DFT results

[r²SCAN] V_O near the SiO2/4H-SiC interface, polar (0001) and (000-1) faces, depth 5.0 Å from interface 1 into amorphous SiO2, 4H-SiC Si face (0001), site bonded to 2 Si (remark: one site in one model; a metastable level in HSE06; the same calculation in HSE06 missed its lab check): transition level above valence band of 4H-SiC (+2/+1) = 0.03 eV